Calculated properties

[DFT-r2SCAN] SiO2 on (001)-oriented Si, Si dangling bond (backed by three Si, a model of the Pb1 centre) near the interface, 0.6 Å into the Si from interface 2, total charge +1, reaction: Si-H → bare Si + H in a nearby bond (remark: one path at one site in one model; the same calculation in HSE06 missed its lab check): energy of the transition state relative to the neutral passivated site alone and a hole at the valence edge of Si = 2.51 eV, energy of the final state relative to the neutral passivated site alone and a hole at the valence edge of Si = 1.87 eV
[DFT-r2SCAN] Si4O5N2 on (001)-oriented Si, Si dangling bond (backed by three Si, a model of the Pb1 centre) near the interface, 1.0 Å into the Si from interface 2, total charge +1, reaction: Si-H → bare Si + H in a nearby bond (remark: one path at one site in one model; the same calculation in HSE06 missed its lab check): energy of the transition state relative to the neutral passivated site alone and a hole at the valence edge of Si = 2.17 eV